First-principles data

Crystal; Space group; System; Theory; Remark; Result
AlMg₂AgTe₄; I4̄2m; -; DFT-HSE06; -; calculated bandgap 2.68 eV
ordered In₀.₅Ga₀.₅N; Pna2₁; -; DFT-r2SCAN; -; "D_calc 6.63 g/cm3; decomposition energy (negative if stable) 16 meV atom⁻¹; cohesive energy per atom 4.06 eV per atom"
MgCuTeSe₃O₁₀; P1̄; -; r²SCAN+U+rVV10; -; bulk modulus 36 GPa
W4Co4B3C; Pm; -; DFT-r2SCAN; -; cell volume per atom 10.0 Å^3/atom
Ga₃PbLi₅F₁₈; P321; -; r²SCAN+rVV10; -; "rigidity modulus 16 GPa; elastic modulus 43 GPa"
Fe₁₁YSi; P4/nmm; -; DFT-r2SCAN; -; net spin moment 2.21 μ_B/atom
AlY₂O₄I; Pbcm; -; r²SCAN+rVV10; -; cell volume per atom 14.8 Å^3/atom
VRhO₄; Cmcm; (010) face; r²SCAN+U; -; ionization potential (IP) 6.98 eV
Ba₃₁NaO₃₁Br; I4mm; -; PBE0; -; net spin moment 0.00 μ_B/atom
NbTaTi₂HfC₅; Cm; -; DFT-r2SCAN; -; calculated bandgap 0.00 eV
Nb₃₂CrBa₃O₅₆; Pm; -; DFT-r2SCAN; the magnetic order is undecided; net spin moment 0.04 μ_B/atom
La6TeI10; P-1; (001) surface; DFT-r2SCAN; -; r2SCAN molecular adsorption energy of H₂ -0.16 eV
Hf3Co2Si3; Cmcm; -; DFT-r2SCAN; -; lowest antisite pair formation energy 1.98 eV
CsSr2LaMg8Al8N16; I4/m; (310) surface; DFT-r2SCAN; -; ionization potential (IP) 2.37 eV
CoRu7; P-6m2; -; DFT-r2SCAN; -; bulk modulus 313 GPa
K4O(SO4); Cmc21; -; r²SCAN+rVV10; -; "rigidity modulus 7 GPa; elastic modulus 19 GPa"